Simulation summary

- Au2 Cu1 Ga1 (No. 123): r²SCAN quadrupole coupling size (Ga) 6.62 MHz, highest NQR line (Ga) 3.31 MHz
- In3 La2 Pt1 (No. 194): r²SCAN quadrupole coupling size (In) 180 MHz, highest NQR line (In) 28.3 MHz
- Ir6 Y5 Zr1 (No. 65): r²SCAN unscreened plasma energy of free electrons 4.59 eV, least unscreened plasma energy over polarisations 3.49 eV, lowest plasmon 11.17 eV, plasmonic quality −ε1/ε2 at 633 nm 0.60, sunlight absorbed by an opaque piece 39 %, daylight through a 10 nm film 43 %
- As2 Cu1 O7 Zn1 (No. 14): r2SCAN+U field gradient Vzz (Cu) -18.8 ×10²¹ V/m², field gradient's asymmetry (Cu) 0.60, quadrupole coupling size (Cu) 100 MHz, highest NQR line (Cu) 53.0 MHz, field gradient Vzz (Zn) 4.46 ×10²¹ V/m², field gradient's asymmetry (Zn) 0.27